DFT results

Q: What does DFT (r2SCAN) give for Mg6Ag2Ga (space group No. 71)?
A: The Ag 4d PDOS per atom integrated over occupied states is 9.9, the Ag 4d-band center vs. EF (occupied states) is -5.70 eV, the Ga 4s PDOS per atom integrated over occupied states is 1.7, the Ga 4s-band center vs. EF (occupied states) is -6.33 eV, the Ga 4p PDOS per atom integrated over occupied states is 3.6 and the Ga 4p-band center vs. EF (occupied states) is -2.59 eV.

Q: What does hybrid DFT (HSE06) give for HgS2O6F2 (space group No. 147)?
A: The computed bandgap is 4.82 eV.

Task: estimate the r2SCAN+rVV10 result for Tl4La3InS8 (space group No. 166).
Answer: Tl 6s PDOS per atom integrated over occupied states 1.9, mean energy of the filled thallium 6s states measured from the valence band edge -4.35 eV, Tl 6p PDOS per atom integrated over occupied states 0.9, La 5d PDOS per atom integrated over occupied states 1.7, La 4f PDOS per atom integrated over occupied states 0.2 and mean energy of the filled lanthanum 4f states measured from the valence band edge -1.64 eV

Q: What does DFT (r2SCAN) give for Ba2EuPuO6 (space group P21/c)?
A: The electron density-of-states effective mass is 14 m_e, the conduction band effective density of states Nc at 300 K is 1.3e+21 cm^-3, the energy separation to the next conduction band of the same spin is 0.00 eV, the effective mass of a hole (m*h) is 11 m_e, the effective hole mass for density of states calculations is 7.6 m_e and the NV (300 K) is 5.2e+20 cm^-3.